Computed values

* Ga15BiSb16 (space group I-43m): HSE06 hybrid DFT calculated electronic band gap 0.09 eV
* LaGdO3 (lanthanum gadolinium oxide) (space group Pnma): HSE06 hybrid DFT calculated electronic band gap 6.13 eV
* GaZrF7 (space group Pnma): HSE06 hybrid DFT calculated electronic band gap 8.00 eV
* Mg(OH)2 (space group Fd-3m): HSE06 hybrid DFT calculated electronic band gap 5.42 eV
* Ca2AlPCl4 (space group P-3m1): HSE06 hybrid DFT calculated electronic band gap 2.57 eV
* AlVO4 (space group Cmcm): HSE06 hybrid DFT calculated electronic band gap 4.88 eV
* Mn2AlO6 (space group P42/mnm): r2SCAN meta-GGA calculated electronic band gap 0.00 eV
* CuSO3F (space group Pbca): HSE06+D3 calculated electronic band gap 3.72 eV